We ran transition-state theory on ωB97M-V//r²SCAN+rVV10 on the reaction O-[C3H9Si]* + Si(OH)(OtBu)3 → O-Si(OtBu)3* + [C3H9Si]OH (Si(OH)(OtBu)3 = tris(tert-butoxy)(hydroxy)silane) at a full inhibitor layer of (dimethylamino)trimethylsilane (bound by SiMe3(NMe2) + H* → SiC3H9* + C2H7N; 0.7 per nm²) on methyl-terminated amorphous SiO₂ with residual OH (2.8 Si-CH₃ and 1.4 OH per nm²), a model of SiOCH (A = 1.45 nm², P = 10 Pa) (remark: not checked against measurements; a higher saddle may lie on the way; from a constrained structure, not a true saddle; one patch of a glass that a learned potential made; the slab may have a lower form; with estimated vibrations) and found that its log10 of the rate constant from the adsorbed state in s⁻¹ at 250 °C is -18.3.